According to r²SCAN, Si-Ce co-doped m-ZrO2 (P21/c), 3.12 cat% Si and 3.12 cat% Ce (stress-free, Zr30SiCeO64 SQS supercell, one configuration) (remark: not checked against measurements) has an energy relative to the polar Pca21 phase of -46.9 meV per formula unit.
At the rev-vdW-DF2 level, the band of the symmetric Si-C stretch of CH3 bonded to Si (one mode per cell) at the reacting site before the step O-H* + O-SiMe2(NMe2)* → (O)2SiMe2* + HNMe2 (earlier: SiMe2(NMe2)2 binds at O-H and loses NMe2 as HNMe2) on amorphous InGaZnO4 slab bearing 6.9 OH per square nanometer of surface (supercell cross-section 1.2 nm²) (remark: not checked against measurements; one small patch, and a learned potential made the glass) shows an infrared intensity (per cell, field normal to the surface) of 4.3 km/mol.
According to HSE06, the F_{i}-Ba_{Hf} associate in m-HfO2 (most stable geometry for each charge state) (remark: not checked against measurements) has a relaxation volume (charge -3, Fermi level at the valence band top) of 23.9 Å³, a relaxation volume (charge -3, Fermi level at the conduction band bottom) of 23.7 Å³, a slope of the formation energy with tensile biaxial strain in the (001) plane (charge -3, Fermi level at the valence band top) of -410 meV/% and a slope of the formation energy with tensile strain under uniaxial stress along [100] (charge -3, Fermi level at the valence band top) of -206 meV/%.
According to ωB97M-V//ωB97X-D3(BJ), the gas-phase dissociation Co(SiH3)(CO)⁺ (rearranged) → Co(CO)⁺ + SiH3 (remark: not checked against measurements; spin-contaminated) has a dissociation energy at 0 K of 1.90 eV.
According to HSE06, the point defect Mn_{Al} in rhombohedral perovskite LaAlO3 (most stable geometry for each charge state) (remark: rough, as the host's stress is far from linear; the supercell may bias an open shell's anisotropy; not checked against measurements) has a change in formation energy at a hydrostatic volume change of -1.5% (charge 0) of 118 meV, a change in formation energy at a hydrostatic volume change of +1.5% (charge 0) of -114 meV, a change in formation energy at +2% biaxial strain in the (001) plane (charge 0) of -265 meV, a change in formation energy at -1% strain under uniaxial stress along [100] in the most favourable orientation (charge 0) of -12 meV and a change in formation energy at +1% strain under uniaxial stress along [100] in the most favourable orientation (charge 0) of -54 meV.
At the G0W0 from r2SCAN + r2SCAN+rVV10 relaxation energies level, the point defect Ru_{Pb} in rock-salt PbSe (Fm-3m, no. 225) (remark: spin-orbit coupling matters here, and is left out; less sure for a partly filled d or f shell; a doubtful quasiparticle; not converged with the cell's size; not checked against measurements) shows a transition level above valence band (+1/0) of 0.64 eV.
At the rev-vdW-DF2 level, solid Ti(C13H21)2H (C13H21 has SMILES Cc1c(C)c(C)[c-](C(C)(C)C)c1C) (molecular solid with P-1 symmetry, 4-formula-unit primitive cell, idealized ordered version of a disordered crystal) (remark: this method missed its lab check on differences between like compounds; this functional's sublimation energies depend on the pseudopotentials) shows a static sublimation energy (no vibrations) of 140.8 kJ/mol, a sublimation enthalpy at 298 K (estimated as the static energy minus 2RT) of 135.8 kJ/mol, an energy to separate the crystal into unrelaxed molecules of 145.8 kJ/mol and an energy change of a free molecule on relaxing from its shape in the crystal of -5.0 kJ/mol.
According to binary-encounter-Bethe (BEB) theory on G0W0 levels//ωB97X-D3(BJ), gaseous GaMe2F (name: fluorodimethylgallium) (remark: this method missed its lab check) has a peak total electron-impact ionization cross section of 10.3 Å².
According to PBEsol, the clean RuAl(110) surface with an adsorbed Sb_6 cluster (no chemical reaction with the support) (remark: the same calculation in r2SCAN+rVV10 missed its lab check) has an energy of the heaped or upright form less the flat-lying form of 2.64 eV.
According to LAK on r2SCAN geometries, a Ga atom (bonded to 4 O; to 5 O without the defect; 2.13 Å from the defect) at an O vacancy holding one H (charge +1; as H on metal; the missing O was bonded to 3 Ga; nearest metals Ga at 1.8 Å, Ga at 2.1 Å, Ga at 2.4 Å, Ga at 3.2 Å and Ga at 3.5 Å) in Ga2O3 with an amorphous structure (remark: such values missed their lab check; a learned potential made the glass) has a quadrupole coupling C_Q of ⁷¹Ga of 18.3 MHz.
At the r²SCAN level, the Cl-O pair (both atoms off-center substitutionals on Ir sites) in Ir (Fm-3m, no. 225) (supercell of 108 sites, Cl and O 4.36 Å apart on sites 4.72 Å apart, no host atom adjacent to both, 3 Ir around Cl, 3 Ir around O) shows a change in the relaxation volume on pairing of 0.3 Å³, a largest displacement of a host atom of 0.13 Å, a Bader charge of Cl of -0.30 e, a shortest Cl-Ir distance of 2.35 Å, a displacement of Cl off the lattice site of 0.58 Å and a Bader charge of O of -0.80 e.
According to harmonic transition-state theory on rev-vdW-DF2, the reaction Co(tmeda)Cl2* → CoCl2* + tmeda* on Co/Si-terminated CoSi(100) precovered with 20.5 Co per nm² (1.56 nm² cell, tmeda: tetramethylethylenediamine) (remark: this method missed its lab check on clean surfaces' barriers; an adsorbed state may be short-lived; it may split as it lands; only an estimate, as no saddle converged; may be too fast, as any rise to the separated fragments isn't counted) has a log10 of the forward rate constant in s⁻¹ (200 °C) of 12.7, a log10 of the forward rate constant in s⁻¹ (300 °C) of 12.9 and a log10 of the forward rate constant in s⁻¹ (400 °C) of 13.1.
At the PBEsol ΔSCF on r2SCAN+rVV10 geometries level, a Sb atom (in C4H11N2Sb; bonded to 2 N, and to O of the surface) of the adsorbed product of the step O-Sb(NMe2)2* + H → O-Sb(NMe2)(NMeCH2)* + H2 (earlier: Sb(NMe2)3 binds at O-H and loses NMe2 as HNMe2) on α-cristobalite SiO2(101) surface with 4.9 single silanol groups per nm² (θ = 0.61 nm⁻²) (remark: not checked against measurements; the product may have lower forms; less sure, as electrons probably drifted into a level that the hole pulls down) shows a core-level Sb 3d5/2 binding-energy shift (relative to Sb bonded to 3 N in gaseous Sb(NMe2)3) of 0.94 eV.
According to r²SCAN, a Zn atom (neighbours O at 1.91, 1.97, 2.00 and 2.07 Å; nearest metal Zn at 2.92 Å; 2.37 Å from the defect) at interstitial H (charge +1; as a hydroxyl; nearest metals Zn at 2.4 Å, Zn at 2.4 Å, In at 2.5 Å, In at 2.6 Å and Ga at 2.7 Å) in amorphous 2:1:2 indium-gallium-zinc oxide (remark: such values missed their lab check; a learned potential made the glass) has a quadrupole coupling C_Q of ⁶⁷Zn of 23.8 MHz and a field-gradient asymmetry η of 0.41.
According to DD-r2SCAN, the H_{i}-B_{C} associate in 4H-SiC (at the k site of C, total magnetic moment 1 μ_B for q = -1 and 0 μ_B for q = -2) (remark: one charge is never the lowest (negative U); the pair isn't bound at some charges; from an extrapolated curve; such values missed their lab check) has a relaxation energy (charge -2, from the geometry of charge -1) of 1.80 eV.
According to DD-PBE0 on r2SCAN geometries, an excess Ir atom in non-crystalline GeSe (q = 0, mean over supercells) (remark: not checked against measurements; a learned potential made the glass; charge or spin leaves the guest in some cells; an electronic state is unsure; a saddle is unconfirmed; a lower path may be missing) has a barrier to migrate 10 Å from its lowest site of 2.64 eV.